Relaxed structures from a DFT study of the aqueous equilibrium [Pd(SO4)(H2O)3] ⇌ [Pd(SO4)(OH)(H2O)2]⁻ + H⁺; ligand, in any protonation state: sulfate

They can include metastable forms and fragments. Learned potentials proposed many of the starting structures.

A dissolved species (5 H, 7 O, 1 Pd and 1 S atoms, charge -1, singlet), relaxed in B3LYP-D4 in a continuum of water:
14
pbc="F F F"
Pd -0.096 0.729 0.294
O -1.674 -2.954 -1.331
S -0.643 -1.922 -1.206
O -1.215 -0.873 -0.223
O -0.343 -1.259 -2.48
O 0.598 -2.467 -0.588
O 1.517 -0.5 0.864
O 0.999 2.43 0.826
O -1.546 1.924 -0.278
H -2.246 1.355 -0.635
H 0.439 3.226 0.833
H 1.502 -0.698 1.815
H 1.387 2.373 1.717
H 1.32 -1.365 0.392

A dissolved species (3 H, 6 O, 1 Pd and 1 S atoms, charge -1, singlet), relaxed in B3LYP-D4 in a continuum of water:
11
pbc="F F F"
Pd -0.129 -0.467 -0.036
O 0.246 1.448 -0.807
S 1.107 1.895 0.379
O 1.049 0.615 1.243
O 0.49 3.006 1.081
O 2.474 2.159 -0.039
O -1.294 -1.355 -1.53
O -0.31 -2.195 0.913
H 0.09 -2.095 1.79
H -2.062 -0.812 -1.78
H -1.661 -2.2 -1.214

A dissolved species (5 H, 7 O, 1 Pd and 1 S atoms, charge -1, singlet), relaxed in B3LYP-D4 in a continuum of water:
14
pbc="F F F"
Pd 0.185 -0.755 -0.17
O -0.216 2.46 0.815
S -1.446 1.862 0.223
O -1.382 0.339 0.487
O -1.491 2.09 -1.226
O -2.65 2.332 0.911
O -1.055 -1.983 -1.07
O 1.565 0.559 0.725
O 1.755 -1.953 -0.857
H -1.944 -1.613 -0.95
H 1.833 0.253 1.608
H 1.024 1.393 0.866
H 2.393 -2.183 -0.158
H 1.43 -2.802 -1.205

A dissolved species (5 H, 7 O, 1 Pd and 1 S atoms, charge -1, singlet), relaxed in B3LYP-D4 in a continuum of water:
14
pbc="F F F"
Pd 0.789 0.255 0.257
O -0.518 0.005 -1.315
S -1.899 -0.637 -1.102
O -1.718 -2.026 -0.659
O -2.591 0.163 -0.045
O -2.607 -0.54 -2.38
O 2.154 0.499 1.662
O -0.683 1.149 1.38
O 2.255 -0.682 -0.881
H 2.112 -0.566 -1.837
H 1.782 1.059 2.361
H -1.544 0.819 0.958
H 3.145 -0.334 -0.699
H -0.678 0.834 2.3

A dissolved species (5 H, 7 O, 1 Pd and 1 S atoms, charge -1, singlet), relaxed in B3LYP-D4 in a continuum of water:
14
pbc="F F F"
Pd 0.899 0.097 0.055
O -0.585 -1.329 0.131
S -2.054 -0.951 -0.115
O -2.114 -0.288 -1.454
O -2.493 -0.026 0.938
O -2.815 -2.203 -0.118
O 0.231 0.731 -1.783
O 2.399 1.381 0.072
O 1.599 -0.614 1.878
H -0.738 0.43 -1.804
H 0.228 1.701 -1.855
H 2.41 1.857 -0.773
H 0.876 -0.824 2.495
H 2.158 0.04 2.335

A dissolved species (5 H, 7 O, 1 Pd and 1 S atoms, charge -1, singlet), relaxed in B3LYP-D4 in a continuum of water:
14
pbc="F F F"
Pd -0.154 -0.2 0.866
O 0.484 1.216 -0.488
S 0.484 0.934 -1.998
O -0.901 0.741 -2.446
O 1.131 2.081 -2.639
O 1.28 -0.315 -2.208
O 0.95 -1.677 -0.046
O -0.775 -1.437 2.272
O -1.293 1.279 1.78
H 1.2 -1.274 -0.943
H -1.648 1.915 1.134
H -0.471 -2.329 2.042
H 1.78 -1.844 0.432
H -2.066 0.91 2.243

A dissolved species with 12 outer waters (29 H, 19 O, 1 Pd and 1 S atoms, charge -1, singlet), relaxed in B3LYP-D4 in a continuum of water:
50
pbc="F F F"
Pd 0.909 -0.652 -0.616
O 0.434 2.219 1.325
S -0.632 1.961 0.325
O -0.661 0.456 0.062
O -0.339 2.652 -0.941
O -1.96 2.302 0.849
O -0.401 -1.873 -1.477
O 2.355 0.49 0.37
O 2.43 -1.908 -1.209
H -1.26 -1.412 -1.615
H 2.658 -0.075 1.137
H 1.889 1.248 0.791
H 2.488 -2.564 -0.445
H 2.12 -2.43 -2
O -1.514 -1.317 2.033
H -1.22 -2.183 1.67
H -1.253 -0.684 1.331
O 1.121 -3.062 -3.252
H 1.02 -4.023 -3.181
H 0.381 -2.672 -2.699
O 0.509 0.101 3.396
H -0.211 -0.477 3.054
H 0.488 0.877 2.801
O -2.916 -0.658 -1.924
H -2.655 0.202 -2.319
H -3.254 -0.427 -1.03
O -0.477 -3.511 0.628
H -0.525 -2.977 -0.22
H -0.962 -4.333 0.461
O -3.896 3.153 -1.118
H -3.29 2.936 -0.383
H -3.442 2.767 -1.893
O 2.745 -1.097 2.475
H 3.485 -1.007 3.094
H 1.949 -0.704 2.928
O 2.426 4.188 1.191
H 3.172 3.812 1.682
H 1.696 3.544 1.315
O 2.294 -3.408 0.964
H 2.438 -2.671 1.599
H 1.317 -3.533 0.931
O -3.787 0.038 0.699
H -3.287 -0.607 1.233
H -3.255 0.854 0.78
O -2.115 1.843 -2.922
H -1.83 2.003 -3.834
H -1.376 2.149 -2.349
O 2.295 3.507 -1.57
H 2.512 3.804 -0.661
H 1.387 3.159 -1.465

A dissolved species with 12 outer waters (29 H, 19 O, 1 Pd and 1 S atoms, charge -1, singlet), relaxed in B3LYP-D4 in a continuum of water:
50
pbc="F F F"
Pd 0.787 -0.966 1.084
O -0.062 3.083 1.427
S -0.277 1.933 0.521
O -0.338 0.692 1.427
O 0.842 1.778 -0.414
O -1.575 2.048 -0.167
O -0.729 -1.833 0.157
O 2.415 -0.156 2.103
O 1.953 -2.639 0.759
H -1.533 -1.276 0.232
H 2.285 -0.399 3.064
H 2.44 0.842 2.113
H 1.881 -3.26 1.504
H 1.686 -3.164 -0.067
O -1.939 1.643 -2.964
H -1.847 1.843 -2.009
H -2.364 0.758 -2.986
O 2.521 1.669 -4.743
H 1.865 1.306 -4.099
H 3.028 0.898 -5.037
O 1.82 -0.6 4.666
H 0.966 -0.102 4.587
H 1.566 -1.513 4.872
O -0.268 -1.881 -2.443
H -0.43 -1.82 -1.453
H 0.168 -1.027 -2.669
O 0.669 0.701 -2.951
H 0.836 1.029 -2.038
H -0.235 1.056 -3.134
O -2.83 -1.001 -2.825
H -1.939 -1.436 -2.806
H -3.373 -1.505 -3.449
O 1.213 -4.004 -1.353
H 0.837 -3.3 -1.929
H 0.413 -4.383 -0.917
O -1.028 -4.469 0.198
H -1 -3.47 0.245
H -1.859 -4.68 -0.252
O -0.445 0.851 4.183
H -0.435 0.88 3.199
H -0.347 1.774 4.46
O -3.126 -0.308 -0.11
H -2.656 0.552 -0.11
H -3.156 -0.567 -1.056
O 2.521 2.534 2.305
H 1.623 2.873 2.091
H 2.652 2.737 3.244
O -1.403 5.482 0.978
H -0.87 6.155 1.427
H -0.921 4.641 1.137
